[HSE06 on r2SCAN+rVV10 geometries] ZrO2, antipolar o-phase (Pbca), La on 6.25% of cation sites, 1.56% of O sites vacant for charge compensation and another 3.12% of O sites vacant without compensation, stress-free, one quasi-random Zr30La2O61 cell (remark: not checked against measurements): ΔE vs. Pca2_1 = -3.2 meV per formula unit
[r2SCAN meta-GGA] rhombohedral lanthanum aluminate (space group R-3c, #167), vanadium substituting for Al, net spin 0 μB at charge +2 and 1 μB at charge +1 (remark: such energies were too low in their lab check): vertical emission energy for radiative electron capture at charge state +2 = 2.16 eV, vertical optical transition energy for electron ionization at q = +1 = 3.81 eV, vertical emission energy for radiative capture of a hole by the defect in charge state +1 = 0.58 eV, vertical photoionization energy for hole emission from charge state +2 = 2.23 eV
[r2SCAN meta-GGA] amorphous gallium zinc oxide with an atomic Ga:Zn ratio of 2:1, O atom (bonded to 1 Ga and 2 Zn; 2.54 Å from the defect) at an O vacancy holding one H (charge -1; as H on metal; the missing O was bonded to 3 Ga; nearest metals Ga at 1.6 Å, Ga at 1.7 Å, Ga at 2.2 Å, Zn at 3.3 Å and Ga at 3.5 Å) (remark: such values missed their lab check; a learned potential made the glass; metals trap two of the electrons): ¹⁷O quadrupolar coupling constant C_Q = 5.53 MHz, EFG tensor asymmetry = 0.47
[HSE06 hybrid DFT] monoclinic zirconia (space group P21/c, #14), Mn(Zr), charge 0, spin 3/2, about C1 symmetry, nucleus: Zr with 7 O at 2.06 to 2.28 Å, 3.3 Å from the atom with the most spin: Voronoi spin population of the atom = 0.005 electrons, l = 0 projected spin population in the atom's PAW sphere = 0.002 electrons, Nd↑ − Nd↓ in the atom's PAW sphere = 0.003 electrons
[HSE06 ΔSCF on r2SCAN geometries] amorphous 2:1:3 indium-gallium-zinc oxide, O atom (of a hydroxyl; neighbours Zn at 2.10 Å (which has 4 O), In at 2.24 Å (6 O), In at 2.30 Å (6 O); H at 0.984 Å; 0.98 Å from the defect) at interstitial H (charge +1; as a hydroxyl; nearest metals Zn at 2.4 Å, Zn at 2.4 Å, In at 2.5 Å, In at 2.6 Å and In at 2.7 Å) (remark: a learned potential made the glass; without the cell's charged background, about 0.2 eV higher per unit of positive charge): EB(O 1s) − ⟨EB(O 1s, defect-free film)⟩ = 1.44 eV
[transition-state theory with Eckart tunneling on PBE0-D3(BJ)//ωB97X-D3(BJ)] bimolecular gas-phase exchange In(CH3)3 + TiCl4 → In(CH3)2Cl + Ti(CH3)Cl3 (remark: not checked against measurements; part of the path wasn't followed, so the barrier may be higher; overstated, as the saddle lies below the reactants): log₁₀[k∞(100 °C)/(cm³ molec⁻¹ s⁻¹)] = -16.1, log₁₀[k∞(200 °C)/(cm³ molec⁻¹ s⁻¹)] = -16.0, log₁₀[k∞(300 °C)/(cm³ molec⁻¹ s⁻¹)] = -15.8, log₁₀[k∞(400 °C)/(cm³ molec⁻¹ s⁻¹)] = -15.7
[PBE0-D3(BJ)//ωB97X-D3(BJ)] bimolecular gas-phase exchange WBr5 + AlI3 → WBr4I + AlBrI2 (remark: not checked against measurements; strong spin-orbit coupling is left out): reaction enthalpy ΔHr (298 K) = -8.2 kJ mol⁻¹
[PBE0-D3(BJ)//ωB97X-D3(BJ)] bimolecular gas-phase exchange BBr3 + SiCl(CH3)3 → BBr2Cl + SiBr(CH3)3 (remark: not checked against measurements): H(TS) − H(separated reactants) at 298 K on the singlet (S = 0) surface = 90.8 kJ mol⁻¹
[r2SCAN meta-GGA] amorphous indium gallium oxide with an atomic In:Ga ratio of 2:1, O atom (bonded to 3 In and 1 Ga; 3.19 Å from the defect) at an O vacancy (charge 0; the missing O was bonded to 2 In and 1 Ga; nearest metals In at 1.7 Å, Ga at 1.9 Å, In at 2.4 Å, In at 3.4 Å and In at 3.4 Å) (remark: not checked against measurements; a learned potential made the glass; it may ionize in a larger cell; with the core hole its sign may differ): O 1s binding energy shift in the initial-state approximation, relative to the O mean in the pristine film = 0.31 eV, initial-state O 1s core-level binding energy shift relative to the same atom in the defect-free structure = 0.17 eV
[HSE06 on r2SCAN geometries] amorphous 4:2:3 indium-gallium-zinc oxide, O atom (neighbours Ga at 1.83 Å (which has 4 O), Zn at 2.00 Å (4 O), In at 2.11 Å (5 O); 2.72 Å from the defect) at an O vacancy (charge 0; the missing O was bonded to 2 In and 2 Zn; nearest metals Zn at 1.8 Å, In at 1.9 Å, Zn at 2.1 Å, In at 2.4 Å and Ga at 3.4 Å) (remark: such values missed their lab check; a learned potential made the glass): ¹⁷O quadrupolar coupling constant C_Q = 3.36 MHz, EFG tensor asymmetry = 0.35
[LAK on r2SCAN geometries] amorphous In-Ga oxide (In:Ga = 3:1), O atom (bonded to 3 In and 1 Ga at 1.92 to 2.23 Å), defect-free, quenched sample 6 (remark: such values missed their lab check; a learned potential made the glass; the sign means little, as η is near 1): ¹⁷O quadrupolar coupling constant C_Q = 1.52 MHz
[r2SCAN meta-GGA] amorphous In-Zn oxide (In:Zn = 1:5), O atom (bonded to 4 Zn; 3.31 Å from the defect) at interstitial H (charge -1; as H on metal; nearest metals In at 1.8 Å, Zn at 1.8 Å, Zn at 2.8 Å, Zn at 2.9 Å and Zn at 3.0 Å) (remark: such values missed their lab check; a learned potential made the glass; usually not the lowest form at this charge; the sign means little, as η is near 1): ¹⁷O quadrupolar coupling constant C_Q = 1.70 MHz, EFG tensor asymmetry = 0.91
[r2SCAN meta-GGA] an O vacancy with added N near the interface of amorphous SiO2 on amorphous InGaZnO4, 3.3 Å into the amorphous InGaZnO4 from interface 1 (remark: one site in one model; shallow levels aren't counted; the passivant doesn't stay bonded at the defect; includes a wider rearrangement of the stack; a more oxidized form may be more stable): stable charge state q at EF = EV (amorphous InGaZnO4) = 5 e
[DFT (PBEsol)] hydroxylated α-cristobalite SiO2(101) (single silanols, 4.9 OH/nm²), band of the bend of OH bonded to Si (one mode per cell) at the reacting site after the step La-O-H* + Hf(NMe2)4 → La-O-Hf(NMe2)3* + HNMe2 (earlier: LaCp3 binds at O-H and loses Cp as CpH, then H2O replaces the grafted group's Cp with OH, releasing CpH (twice)), 1.6 nm² cell (remark: not checked against measurements; another conformer than in r2SCAN+rVV10; other bonds also changed, which the equation doesn't show; the product may have lower forms; rough, from few k-points): IR band intensity per simulation cell (sum over both field directions parallel to the surface) = 44 km/mol
[PBEsol ΔSCF on r2SCAN geometries] 2H-molybdenum disulfide (space group P63/mmc, #194), (N(S) + Nb(Mo)) complex, 2H polytype, at the measured lattice, charge 0, atom: Nb with 1 N at 2.02 Å and 5 S at 2.46 to 2.49 Å, part of the defect (remark: such values missed their lab check, which had only other elements): Nb 3d core-level shift with respect to Nb_Mo in the -1 charge state = 0.40 eV
[r2SCAN meta-GGA] cubic niobium (Nb) (space group Im-3m, #229), Zn hopping between interstitial positions (remark: this method missed its lab check): E_saddle,max − E_sub = 2.96 eV